Calculated properties

Compound	Space group	System	Functional	Remark	Result
HfO2	Pca21	F on O's site next to Si on Hf's site, charge 0, spin 1/2, on the O site with 3 Hf at a mean 2.10 Å, about C1 symmetry, nucleus: O with 3 Hf at 2.06 to 2.11 Å, 3.0 Å from the atom with the most spin	DD-PBE0 on HSE06 geometries	this charge is never the stable one; the electron may be partly the host's own	¹⁷O Fermi contact term -28.9 MHz; anisotropic ¹⁷O hyperfine coupling constant b (A∥ = a + 2b) -3.71 MHz; ¹⁷O quadrupolar coupling constant CQ 1.49 MHz; site spin magnetisation (Voronoi-cell integration) 0.048 electrons
sapphire (Al2O3)	-	C_Al-Ga_Al complex, charge 0, spin 1/2, about C1 symmetry, nucleus: O with 1 C at 1.38 Å, 2 Al at 1.95 to 2.15 Å and 1 Ga at 2.23 Å, 1.38 Å from the atom with the most spin	DD-PBE0 on HSE06 geometries	this charge is never the stable one	¹⁷O Fermi contact term -15.1 MHz; anisotropic ¹⁷O hyperfine coupling constant b (A∥ = a + 2b) -13.7 MHz; ¹⁷O quadrupolar coupling constant CQ -9.15 MHz; site spin magnetisation (Voronoi-cell integration) 0.067 electrons
monoclinic ZrO2	-	Os_Zr defect, charge +2, spin 1, about C1 symmetry, nucleus: O with 1 Os at 2.01 Å and 3 Zr at 2.21 to 2.35 Å, 2.01 Å from the atom with the most spin	r2SCAN on HSE06 geometries	in a test radical the isotropic part was over 25% off the all-electron value	¹⁷O Fermi contact term -6.29 MHz; anisotropic ¹⁷O hyperfine coupling constant b (A∥ = a + 2b) -4.15 MHz